Al7BN8 (Cm), substitutional C impurity at the N site, ordered alloy, 2a site coordinated by 1 B and 3 Al at an average distance of 1.83 Å
functional: r²SCAN with HSE06 band edges
remark: a further charge may be stable; this method missed its lab check
highest thermodynamically stable charge state: 5 e

Si2CN4 (Aea2), substitutional Be impurity at the Si site
functional: HSE
highest thermodynamically stable charge state: 1 e
lowest stable charge state q: -2 e

rhombohedral Bi2Se3 (R-3m), interstitial Na
functional: r²SCAN+rVV10 with HSE06 band edges
remark: a lower state may be missing; this method missed its lab check
highest thermodynamically stable charge state: 1 e
lowest stable charge state q: 0.00 e

InAlP2 (P-4m2), As on In's site
functional: r²SCAN with HSE06 band edges
highest thermodynamically stable charge state: 2 e